Calculated properties

r2SCAN run on TaC (Fm-3m), tin-on-carbon substitution finished: net Bader charge of tin = -0.71 e, magnetic moment on the Sn atom = 0 Bohr magnetons, defect relaxation volume = 19.7 Å³, d_min(Sn-Ta) = 2.52 Å, d_min(Sn-C) = 3.17 Å
r2SCAN run on Ir (Fm-3m), (111) cleavage with Sn replacing Ir atoms at the fracture plane, 3.91 Sn atoms/nm² (1 per 4 primitive in-plane cells), charge-neutral supercell, cleavage plane between atomic layers 2.22 Å apart, Sn in the crystal prior to cleavage finished: net Bader charge of tin = 1.28 e, d_min(Sn-Ir) = 2.718 Å, expansion perpendicular to the sheet = 0.11 Å
r2SCAN run on wurtzite GaN (P63mc), Be on Ga's site next to Sn on Ga's site, charge 0, atom: Sn with 4 N at 2.03 to 2.08 Å, part of the defect finished: QTAIM atomic charge of Sn in the ground state = 1.99 e
r2SCAN run on V2N (P-31m), vacancy-mediated migration of tin, replacing vanadium, with a vanadium-site vacancy as its partner finished: Bader charge on Sn at the saddle point = 0.24 e, Sn magnetic moment at the saddle point = 0 Bohr magnetons, relaxation volume at the saddle point = 8.0 Å³, shortest Sn-N interatomic distance at the saddle point = 2.22 Å, shortest Sn-V interatomic distance at the saddle point = 2.73 Å